{"compound": "NbWS4", "space_group": "Cm", "method": "LDA", "energy of formation [eV/atom]": -1.2}
{"compound": "beta-silver(I) telluride", "space_group": "P2_1/c", "measured": "formation enthalpy -36 kJ/mol (monoclinic, 298 K)", "method": "r²SCAN", "remark": "doubtful: it includes the strain energy of another functional's geometry", "energy of formation [eV/atom]": -0.1}
{"compound": "Ag12Sn3Sb", "space_group": "Pmm2", "method": "r2SCAN+rVV10", "remark": "doubtful: it includes the strain energy of another functional's geometry", "energy of formation [eV/atom]": 0.0}
{"compound": "SnSi5C6", "space_group": "P3m1", "method": "LDA", "remark": "doubtful: it includes the strain energy of another functional's geometry", "energy of formation [eV/atom]": 0.0}
{"compound": "LiAgReI6", "space_group": "R3", "method": "MACE-MPA-0 (machine-learned potential)", "remark": "doubtful: it includes the strain energy of another functional's geometry", "energy of formation [eV/atom]": -0.4}
{"compound": "Cd8TeSe6S", "space_group": "F-43m", "method": "PBE", "energy of formation [eV/atom]": -0.6}
{"compound": "Mg2Zn3CdSSe5", "space_group": "P3m1", "method": "PBE", "energy of formation [eV/atom]": -0.9}
{"compound": "HZO (HfZrO4)", "space_group": "Pmmn", "method": "r²SCAN", "remark": "doubtful: it includes the strain energy of another functional's geometry", "energy of formation [eV/atom]": -3.8}